Calculated properties

According to optB88-vdW, Rb₆ICl₅ (P6̄2m, hexagonal) (remark: doubtful: it includes the strain energy of another functional's geometry) has a RbI–RbCl mixing energy (P63/mmc endmembers as reference) of 15.62 meV per atom.